{"compound": "B-niobium pentoxide", "space_group": "C2/c", "system": "point defect Be_Nb", "method": "DFT (r2SCAN)", "remark": "this charge state isn't settled", "QTAIM charge of the Be atom with the defect in the +3 charge state [e]": 1.77, "QTAIM charge of the Be atom with the defect in the +2 charge state [e]": 1.76, "QTAIM charge of the Be atom with the defect in the +1 charge state [e]": 1.77, "QTAIM charge of the Be atom with the defect in the 0 charge state [e]": 1.76, "QTAIM charge of the Be atom with the defect in the -3 charge state [e]": 1.77}
{"compound": "PZT 50/50 (Pb2ZrTiO6)", "space_group": "R3m", "system": "point defect Be_Ti", "method": "DFT (r2SCAN)", "remark": "this charge state isn't settled", "QTAIM charge of the Be atom with the defect in the -2 charge state [e]": 1.76}